Simulation summary

Crystal & Symmetry & Theory & Result \\
\hline
VFeMnO$_{4}$ & No. 74 & r2SCAN meta-GGA & ΔE$_{f}$ -2.14 eV per atom \\
WPb$_{3}$O$_{6}$ & No. 1 & r2SCAN meta-GGA & magnetic moment 0.00 Bohr magnetons per atom \\